DFT results

## tetragonal Bi2CdMgLi2 (P-4m2)
DFT-r2SCAN results
remark: without LO-TO splitting
highest zone-center phonon frequency: 305 cm⁻¹

## CdZnTe2 (P4/mmm)
PET-OMAD-S (machine-learned potential) results
shear modulus (Hill average): 20.69 GPa
Young's modulus (Hill average): 54.74 GPa
elastic constant C11: 78.90 GPa
elastic constant C12: 52.95 GPa
elastic constant C13: 22.98 GPa
elastic constant C33: 107.7 GPa

## trigonal Bi3Al2Ga (P3m1), in the unit cell of GaAl2Sb3
DFT-HSE06 results
calculated smallest direct gap: 0.217 eV

## tetragonal CdCu2Cl4 (I-42m)
MACE-MPA-0 (machine-learned potential) results
formation energy: -0.79 eV per atom

## Mg4SSe2Te (C2)
mBJ results
onset of strong absorption (10 per μm): 4.783 eV
reflectance at 589 nm: 12.84 %
refractive index at 589 nm: 2.117
extinction coefficient at 589 nm: 0.000
refractive index at 193 nm: 2.488
extinction coefficient at 193 nm: 1.753

## triclinic C18H12N4 (P-1)
PBEsol+D3 results
remark: doubtful
hole mass (harmonic mean over directions): 0.809 m_e

## orthorhombic Y3Ge7 (Cmmm)
WC results
remark: doubtful: it includes the strain energy of another functional's geometry
formation energy: -0.62 eV per atom

## rhombohedral NiCo2Si2 (R3m)
HISS results
calculated band gap: 0.00 eV